VTi3C3N (#160), (11-20) facet, 4.5 Å film | DFT-PBEsol | electron work function 4.03 eV
MgCdHg2Se4 (#121), Cd-site Tl, 1 in 4 | DFT-PBEsol | substitution energy E_sub 1.08 eV
Ta4VGe3 (C2/c), neutral Ge-on-Ta antisite, 32-atom cell, from the pure elements | PET-MAD-S 1.6 (machine-learned potential) | E_form 2.11 eV
Pd14AuBi (#123), neutral H in an interstitial position, 32-atom cell | TASK | electronic DOS in a window of about ±0.4 eV centered on the Fermi energy 1.191 states/eV per atom
Ti5Pt (#10) | WC | electronic DOS in a window of about ±0.4 eV centered on the Fermi energy 1.339 states/eV per atom
La2Ni4AgP3 (P-4m2), neutral Ni vacancy (site 1 of 3), 30-atom cell | WC | electronic DOS in a window of about ±0.4 eV centered on the Fermi energy 0.539 states/eV per atom
Si3GeS4Se4 (P1) | N12 | calculated electronic band gap 2.22 eV
Sn2Se3 (R-3c), (0001) surface, 13.0 Å film | DFT-HSE06 | calculated smallest direct gap 0.723 eV
Fe4As4Te3Se (P1) | mBEEF (remark: doubtful: it includes the strain energy of another functional's geometry) | heat of formation -0.26 eV per atom
fcc platinum, Nb substitutional, 6.25% Nb | DFT-r2SCAN | cell parameter a 3.947 Å | average of the 12 shortest interatomic distances from the doping site 2.765 Å | volume change per atom 0.529 %
PtPd4Ni4 (#139), neutral Ni vacancy, 27-atom cell | PBEsol+DMFT | largest long-lived d-shell local moment in the paramagnetic state 0.681 μ_B | largest unscreened (instantaneous) d-shell local moment 1.062 μ_B
Zr6CuTe2 (P-62m), (10-10) surface, 19.7 Å film | DFT-PBEsol | electron work function 3.65 eV
MgZr2Ti (#123) | DFT-PBEsol | average volume per atom 20.9 Å³ per atom
Mg4IrCu2 (#166), (0001) facet, 14.1 Å film | DFT (LDA) (remark: doubtful: it includes the strain energy of another functional's geometry) | surface energy σ 0.96 J/m²
CaAg2GaS4 (#121), (100) facet, 6.8 Å film | DFT-r2SCAN | electron work function 6.52 eV
NiCuF6 (R-3), (11-20) surface, 9.7 Å film | HSEsol (remark: doubtful: this k-mesh is coarse for a metal) | CBM depth below vacuum 8.73 eV
CePd2Si2 (I4/mmm), (100) surface, 4.1 Å film | PBEsol+SOC | electronic DOS in a window of about ±0.2 eV centered on the Fermi energy 2.044 states/eV per atom | maximum atom-resolved spin moment 0.561 μ_B | magnitude of the largest atomic orbital magnetic moment 0.640 μ_B
Sn5Ge7 (P2), In substituting for Ge (site 4 of 4), 1 in 14 | DFT-HSE06 | electronic DOS in a window of about ±0.4 eV centered on the Fermi energy 0.123 states/eV per atom
Ti2CrRh2CoAl2 (#115) | DFT-r2SCAN | cell parameter a 4.259 Å | lattice parameter c 6.069 Å
In2Si2O7 (Fd-3m) | TASK | electron effective mass m* 0.34 m0
La3Ta2N6 (#139), (101) facet, 11.9 Å film | PET-MAD-S 1.6 (machine-learned potential) | surface energy σ 1.27 J/m²
TiNbMo2 (#216), neutral Nb on the Ti site, 32-atom cell | DFT-r2SCAN | average outward displacement of the defect's nearest neighbors -0.004 Å | maximum atomic displacement in the host lattice 0.030 Å
Y7CoI12 (#148), neutral I vacancy (site 1 of 2), 40-atom cell | r2SCANh | total spin magnetic moment of the cell 1 μ_B | maximum atom-resolved spin moment 0.352 μ_B
CoCuAl (#11) | DFT-PBEsol (remark: without LO-TO splitting) | top zone-centre optical mode 334 cm-1